| formula | symmetry | case | method | remark | calculated bandgap [eV] | measured |
|---|---|---|---|---|---|---|
| SrReO₃ | C2/m, #12 | - | DFT (PBEsol) | - | 0.6 | - |
| BeCdSSe | P3m1, #156 | - | HISS | - | 2.5 | - |
| V8Mo | I4/mmm | (100) surface, 8.9 Å film | HSE06 hybrid DFT | - | 0.0 | - |
| Ta₈Mo | I4/mmm, #139 | - | HSE06 hybrid DFT | - | 0.0 | - |
| Th₂N₂Se (112̄0) surface | P3̄m1, #164 | 6.0 Å thick film | HISS | - | 2.5 | - |
| Hf₃NbN₄ (112̄0) surface | R3̄m, #166 | 6.3 Å thick film | HSE06 hybrid DFT | - | 0.0 | - |
| Mo₃S₂Se₄ | Cm, #8 | free-standing 2D crystal, 2-layer slab | HISS | - | 1.5 | - |
| Mo₃RuCo₂Si₃ (112̄0) surface | P3m1, #156 | 3.9 Å thick film | HSEsol | - | 0.0 | - |
| NiS₂ | Pnnm, #58 | - | PBEsol+DMFT | - | 0.0 | NiS2 (vaesite, Pa-3): band gap = 0.27 eV (300 K, approximate value) |
| ordered Sn₀.₇₅Si₀.₂₅Se₂ | C222, #21 | - | DFT (PBEsol) | - | 0.0 | - |
| HfTiAu2 | C2/m | - | HSE06 hybrid DFT | - | 0.0 | - |
| BeZnS₂ (100) surface | Pmn2₁, #31 | 10.8 Å thick film | HSE06 hybrid DFT | - | 4.2 | - |
| Mn₂Ga₃ | P4/m, #83 | - | HISS | - | 0.0 | - |
| CsNaZnS2 | - | (001) film, about 8 Å thick (on the ordered crystal's own axes), with Te for the outermost S | HSEsol | - | 2.7 | - |
| V4WRu | Cmmm | (100) surface, 10.5 Å film | HSE06 hybrid DFT | - | 0.0 | - |
| PdNi2Sn4 | R-3m | (0001) surface, 8.9 Å film | PBEsol+DMFT | - | 0.0 | - |
| Y₈ON₅ | Cmmm, #65 | - | TM | - | 0.0 | - |
| Ti2VSi6 | C222 | (001) surface, 6.5 Å film | DFT (PBEsol) | - | 0.0 | - |
| VNbO₄ (010) surface | Pbcn, #60 | 17.2 Å thick film | HSE06 hybrid DFT | doubtful: the cells may differ in a second way, such as a distortion that only some of them made, so their differences needn't come from the stated change | 1.6 | - |
| BaZrF6 | Cmme | - | r2SCAN meta-GGA | - | 7.2 | - |
| Cu2AgInP2O8 | C2/m | - | HSE06 hybrid DFT | - | 2.8 | - |
| TiTaMo₄ (100) surface | Cmmm, #65 | 8.9 Å thick film | HSE06 hybrid DFT | - | 0.0 | - |
| HfGe | - | (001) surface slab, ~10 Å thick | DFT-LDA | - | 0.0 | - |
| RhNiCu₂ (112̄0) surface | R3̄m, #166 | 7.7 Å thick film | r2SCAN meta-GGA | - | 0.0 | - |
| Mo₂CoNi₂Si₄ (112̄0) surface | P3̄m1, #164 | 3.8 Å thick film | HSEsol | - | 0.0 | - |
| SrAgBi (001) surface | Pnma, #62 | 12.7 Å thick film | r2SCAN meta-GGA | - | 0.0 | - |
| TiAl₂ (101̄0) surface | P6₃/mmc, #194 | 13.2 Å thick film | HSE06 hybrid DFT | - | 0.0 | - |
| Na₂LaTcN₄ | C2, #5 | - | HSE06 hybrid DFT | - | 2.2 | - |
| HfCoAs (100) surface | Pnma, #62 | 9.6 Å thick film | DFT-LDA | - | 0.0 | - |
| Pd₂Te₃ (101̄0) surface | R3̄, #148 | 8.1 Å thick film | DFT (PBEsol) | - | 0.0 | - |
| InSeO3F | P-1 | - | WC | - | 3.0 | - |
| GaAlSe₃ | Cmc2₁, #36 | - | HSE06+D3 | - | 2.7 | - |